DFT results

CoSi$_{31}$ (space group P1), middle pair by r2SCAN meta-GGA (remark: doubtful: a label or description may not fit the structure that was computed) -> minimum distance between the two cobalt atoms 3.822 angstrom
Fe$_5$CoNi$_2$ (space group P2/m), widely separated impurity pair by r2SCAN meta-GGA -> minimum distance between the two cobalt atoms 4.011 angstrom
Nb$_{12}$Al$_{13}$Co (space group Cm), dopants on nearby sites by r2SCAN meta-GGA -> minimum distance between the two cobalt atoms 2.581 angstrom